| Compound | System | Method | Remark | Result |
|---|---|---|---|---|
| transition state of the gas-phase abstraction Rh(acac)3 + H → Rh(CH3C(O)CHC(CH2)O)(acac)2 + H2 | doublet path; acac: acetylacetonate | ωB97X-D3(BJ) | - | d(C–H) of the breaking bond 1.32 angstrom; order of the breaking carbon-hydrogen bond from Mayer analysis 0.51; forming H–H bond length 0.96 angstrom; Mayer bond order of the nascent H–H bond 0.48 |
| gaseous CH3CCC(CH3)O | - | PBE0-D3(BJ) | - | C-H bond length 1.09 angstrom; smallest C-C internuclear separation 1.200 angstrom; longest C-C bond length 1.50 angstrom; C-O bond length 1.21 angstrom |
| gaseous CHFClBr⁻ | doublet, in loosely held pieces, anion of: bromochlorofluoromethane | ωB97X-D3(BJ) | - | C–H distance 1.100 angstrom; C–F distance 1.343 angstrom; C–Cl distance 1.721 angstrom; C–Br distance 3.540 angstrom |
| gas-phase abstraction Ir(EtCp)(cod) + H → Ir(cyclo[CH2CH2CHCHCH2CHCHCH])(EtCp) + H2 | cod: 1,5-cyclooctadiene | ωB97X-D3(BJ) | - | C–H bond distance (reacting bond, first reactant) 1.10 angstrom; BO_Mayer(C–H) of the reacting bond in reactant 1 0.94; Ir Hirshfeld charge (first reactant) 0.19 e; q_Hirshfeld(C) at the reaction site in the first reactant -0.08 e |
| the gas-phase abstraction Ru(chd)(CO)3 + NH2 → Ru(cyclo[CH2CHCHCHCHCH])(CO)3 + NH3 | chd: 1,3-cyclohexadiene | ωB97X-D3(BJ) | - | C–H bond distance (reacting bond, first reactant) 1.10 angstrom; BO_Mayer(C–H) of the reacting bond in reactant 1 0.94; Ru Hirshfeld charge (first reactant) 0.28 e; q_Hirshfeld(C) at the reaction site in the first reactant -0.08 e |
| gas-phase abstraction Ru(dmpd)2 + OH → Ru(CH3C(CH2)CHC(CH2)CH2)(dmpd) + H2O | dmpd: 2,4-dimethylpentadienyl | ωB97X-D3(BJ) | - | C–H bond distance (reacting bond, first reactant) 1.10 angstrom; BO_Mayer(C–H) of the reacting bond in reactant 1 0.95; Ru Hirshfeld charge (first reactant) 0.38 e; q_Hirshfeld(C) at the reaction site in the first reactant -0.11 e |
| gaseous CH2CNH | - | PBE0-D3(BJ) | - | C-H bond length 1.08 angstrom; C-C distance 1.30 Å; C-N bond length 1.22 angstrom; N-H bond length 1.02 angstrom |
| abstraction SiHCl3(g) + CF3(g) → SiCl3(g) + CHF3(g) | - | ωB97X-D3(BJ) | - | distance between the newly bonded C and H atoms in the second product 1.10 angstrom; MBO(C–H) for the new bond in the second product 0.99; Hirshfeld charge on C in the second product 0.21 e |
| reactant complex of the gas-phase reaction Al(CH3CH(CH3)O)(CH3)2 + Si(O)(OSiH3)3 → Al(CH3CH(CH2)O)(CH3)2 + Si(OH)(OSiH3)3 | doublet; second reactant: a molecular model of a non-bridging oxygen, which is an Si-O radical; surface modeled: silica | ωB97X-D3(BJ) | - | C–H separation for the bond that undergoes scission in the reaction 1.10 angstrom; MBO of the C–H bond that breaks in the reaction 0.96; distance between the O and H atoms that become bonded in the reaction 4.08 angstrom; Mayer bond order of the O–H bond formed in the reaction 0.00 |
| reactant complex of the gas-phase abstraction Pt(CH3)2(cod) + Cl → Pt(CH2)(CH3)(cod) + HCl | doublet; cod: 1,5-cyclooctadiene | ωB97X-D3(BJ) | - | C–H separation for the bond that undergoes scission in the reaction 1.10 angstrom; MBO of the C–H bond that breaks in the reaction 0.94; distance between the Cl and H atoms that become bonded in the reaction 2.91 angstrom; Mayer bond order of the Cl–H bond formed in the reaction 0.00 |
| post-reactive complex for HN(CH3)2 + Si(O)(OSiH3)3 → CH3NHCH2 + Si(OH)(OSiH3)3 (gas phase) | doublet; second reactant: a molecular model of a non-bridging oxygen, which is an Si-O radical; surface modeled: silica | ωB97X-D3(BJ) | - | C–H separation for the bond that undergoes scission in the reaction 2.02 angstrom; MBO of the C–H bond that breaks in the reaction 0.20; distance between the O and H atoms that become bonded in the reaction 0.98 angstrom; Mayer bond order of the O–H bond formed in the reaction 0.85 |
| the reactant complex of the gas-phase abstraction Al(CH3)3 + Cl → Al(CH2)(CH3)2 + HCl | doublet | ωB97X-D3(BJ) | - | C–H separation for the bond that undergoes scission in the reaction 1.09 angstrom; MBO of the C–H bond that breaks in the reaction 0.95; distance between the Cl and H atoms that become bonded in the reaction 3.31 angstrom; Mayer bond order of the Cl–H bond formed in the reaction 0.00 |
| transition state of the gas-phase abstraction Ru(cymene)(chd) + H → Ru(cyclo[C(C(CH3)2)CHCHC(CH3)CHCH])(chd) + H2 | doublet path; chd: 1,3-cyclohexadiene, cymene: p-cymene | ωB97X-D3(BJ) | - | d(C–H) of the breaking bond 1.29 angstrom; order of the breaking carbon-hydrogen bond from Mayer analysis 0.53; forming H–H bond length 1.00 angstrom; Mayer bond order of the nascent H–H bond 0.44 |
| gas-phase encounter complex of Si(OCH3)3(CH2CH2CH3) and Si(O)(OSiH3)3 leading to Si(OCH2)(OCH3)2(CH2CH2CH3) and Si(OH)(OSiH3)3 | doublet; second reactant: a molecular model of a non-bridging oxygen, which is an Si-O radical; surface modeled: silica | ωB97X-D3(BJ) | - | C–H separation for the bond that undergoes scission in the reaction 1.10 angstrom; MBO of the C–H bond that breaks in the reaction 0.95; distance between the O and H atoms that become bonded in the reaction 2.45 angstrom; Mayer bond order of the O–H bond formed in the reaction 0.00 |
| the reactant complex of the gas-phase abstraction Ru(EtCp)(dmpd) + OH → Ru(cyclo[C(CH2CH2)CHCHCHCH])(dmpd) + H2O | doublet; dmpd: 2,4-dimethylpentadienyl | ωB97X-D3(BJ) | - | C–H separation for the bond that undergoes scission in the reaction 1.10 angstrom; MBO of the C–H bond that breaks in the reaction 0.96; distance between the O and H atoms that become bonded in the reaction 3.06 angstrom; Mayer bond order of the O–H bond formed in the reaction 0.00 |
| transition state of the gas-phase abstraction Ru(cymene)(tmm) + H → Ru(cyclo[C(CH(CH2)(CH3))CHCHC(CH3)CHCH])(tmm) + H2 | doublet path; cymene: p-cymene, tmm: trimethylenemethane | ωB97X-D3(BJ) | - | d(C–H) of the breaking bond 1.40 angstrom; order of the breaking carbon-hydrogen bond from Mayer analysis 0.43; forming H–H bond length 0.92 angstrom; Mayer bond order of the nascent H–H bond 0.56 |
| gaseous CH2FCl⁺ | doublet, cation of: chlorofluoromethane | ωB97X-D3(BJ) | - | carbon–hydrogen distance (centre to ligand) 1.117 angstrom; C–F distance 1.308 angstrom; C–Cl distance 1.737 angstrom; Cl-C-F bond angle 114 °; Cl-C-H bond angle 105 °; F-C-H bond angle 113 ° |
| the gas-phase abstraction Cu(iPr-amd) + H → Cu(CH3CH(CH3)NC(CH3)NC(CH3)CH3) + H2 | iPr-amd: N,N'-diisopropylacetamidinate | ωB97X-D3(BJ) | - | C–H bond distance (reacting bond, first reactant) 1.11 angstrom; BO_Mayer(C–H) of the reacting bond in reactant 1 0.90; Cu Hirshfeld charge (first reactant) 0.36 e; q_Hirshfeld(C) at the reaction site in the first reactant -0.01 e |
| transition state of the gas-phase abstraction Ru(C2H5)Cp(CO)2 + CH3 → Ru(CH3CH)Cp(CO)2 + CH4 | along the doublet reaction coordinate | ωB97X-D3(BJ) | - | d(C–H) of the breaking bond 1.28 angstrom; order of the breaking carbon-hydrogen bond from Mayer analysis 0.55; interatomic distance R(C-H) of the incipient bond 1.43 angstrom; Mayer bond index for the forming C-H bond 0.50 |
| gas-phase reaction Al(CH3CH(CH3)O)(CH3)2 + Si(O)(OSiH3)3 → Al(CH3C(CH3)O)(CH3)2 + Si(OH)(OSiH3)3 | second reactant: a molecular model of a non-bridging oxygen, which is an Si-O radical; surface modeled: silica | ωB97X-D3(BJ) | - | C–H bond distance (reacting bond, first reactant) 1.11 angstrom; BO_Mayer(C–H) of the reacting bond in reactant 1 0.92; Al Hirshfeld charge (first reactant) 0.61 e; q_Hirshfeld(C) at the reaction site in the first reactant 0.03 e |
| gaseous CHBr | name: bromomethylene | ωB97X-D3(BJ) | a ground state's spin is unsure | C–H distance 1.106 angstrom; C–Br distance 1.840 angstrom; Br-C-H bond angle 104 ° |
| reactant complex of the gas-phase abstraction Ir(EtCp)(chd) + H → Ir(cyclo[CH2CHCHCHCHCH])(EtCp) + H2 | doublet; chd: 1,3-cyclohexadiene | ωB97X-D3(BJ) | - | C–H separation for the bond that undergoes scission in the reaction 1.10 angstrom; MBO of the C–H bond that breaks in the reaction 0.92; hydrogen–hydrogen distance for the bond formed by the reaction 2.16 angstrom; MBO(H–H) for the bond made in the reaction 0.00 |
| gaseous cyclo[C(CCH2)CHCHCHCH] | - | PBE0-D3(BJ) | - | C-H bond length 1.08 angstrom; smallest C-C internuclear separation 1.290 angstrom; longest C-C bond length 1.46 angstrom |
| gas-phase abstraction Rh(acac)(cod) + OH → Rh(CH3C(O)CHC(CH2)O)(cod) + H2O | acac: acetylacetonate, cod: 1,5-cyclooctadiene | ωB97X-D3(BJ) | - | C–H bond distance (reacting bond, first reactant) 1.10 angstrom; BO_Mayer(C–H) of the reacting bond in reactant 1 0.96; Rh Hirshfeld charge (first reactant) 0.34 e; q_Hirshfeld(C) at the reaction site in the first reactant -0.12 e |
| gas-phase abstraction Ir(EtCp)(chd) + CH3 → Ir(cyclo[C(CHCH3)CHCHCHCH])(chd) + CH4 | chd: 1,3-cyclohexadiene | ωB97X-D3(BJ) | - | C–H bond distance (reacting bond, first reactant) 1.10 angstrom; BO_Mayer(C–H) of the reacting bond in reactant 1 0.94; Ir Hirshfeld charge (first reactant) 0.15 e; q_Hirshfeld(C) at the reaction site in the first reactant -0.07 e |
| gaseous CH2Cl2 | name: dichloromethane | ωB97X-D3(BJ) | - | carbon–hydrogen distance (centre to ligand) 1.085 angstrom; carbon–chlorine distance (centre to ligand) 1.764 angstrom; Cl–C–Cl interatomic angle 112 °; Cl-C-H bond angle 108 °; H–C–H interatomic angle 111 ° |
| transition state of the gas-phase abstraction Ru(cymene)(tmm) + OH → Ru(cyclo[C(CH(CH3)2)CHCHC(CH2)CHCH])(tmm) + H2O | doublet path; cymene: p-cymene, tmm: trimethylenemethane | ωB97X-D3(BJ) | - | d(C–H) of the breaking bond 1.41 angstrom; order of the breaking carbon-hydrogen bond from Mayer analysis 0.52; interatomic distance R(O-H) of the incipient bond 1.24 angstrom; Mayer bond index for the forming O-H bond 0.44 |
| the reactant complex of the gas-phase abstraction Ir(acac)(CO)2 + H → Ir(CH3C(O)CHC(CH2)O)(CO)2 + H2 | doublet; acac: acetylacetonate | ωB97X-D3(BJ) | - | C–H separation for the bond that undergoes scission in the reaction 1.10 angstrom; MBO of the C–H bond that breaks in the reaction 0.95; hydrogen–hydrogen distance for the bond formed by the reaction 4.55 angstrom; MBO(H–H) for the bond made in the reaction 0.00 |
| reactant complex of the gas-phase abstraction Ir(EtCp)(chd) + CH3 → Ir(cyclo[C(CHCH3)CHCHCHCH])(chd) + CH4 | doublet; chd: 1,3-cyclohexadiene | ωB97X-D3(BJ) | - | C–H separation for the bond that undergoes scission in the reaction 1.10 angstrom; MBO of the C–H bond that breaks in the reaction 0.93; distance between the C and H atoms that become bonded in the reaction 2.82 angstrom; Mayer bond order of the C–H bond formed in the reaction 0.02 |
| the gas-phase abstraction Cu(iPr-amd) + OH → Cu(CH3CH(CH3)NC(CH3)NC(CH3)CH3) + H2O | iPr-amd: N,N'-diisopropylacetamidinate | ωB97X-D3(BJ) | - | C–H bond distance (reacting bond, first reactant) 1.11 angstrom; BO_Mayer(C–H) of the reacting bond in reactant 1 0.90; Cu Hirshfeld charge (first reactant) 0.36 e; q_Hirshfeld(C) at the reaction site in the first reactant -0.01 e |
| gas-phase abstraction Ru(PhEt)(chd) + CH3 → Ru(cyclo[CH2CHCHCHCHCH])(PhEt) + CH4 | PhEt: ethylbenzene, chd: 1,3-cyclohexadiene | ωB97X-D3(BJ) | - | C–H bond distance (reacting bond, first reactant) 1.11 angstrom; BO_Mayer(C–H) of the reacting bond in reactant 1 0.94; Ru Hirshfeld charge (first reactant) 0.32 e; q_Hirshfeld(C) at the reaction site in the first reactant -0.08 e |
| the gas-phase abstraction Ru(cymene)(tmm) + H → Ru(cyclo[C(C(CH3)2)CHCHC(CH3)CHCH])(tmm) + H2 | cymene: p-cymene, tmm: trimethylenemethane | ωB97X-D3(BJ) | - | C–H bond distance (reacting bond, first reactant) 1.10 angstrom; BO_Mayer(C–H) of the reacting bond in reactant 1 0.92; Ru Hirshfeld charge (first reactant) 0.34 e; q_Hirshfeld(C) at the reaction site in the first reactant -0.03 e |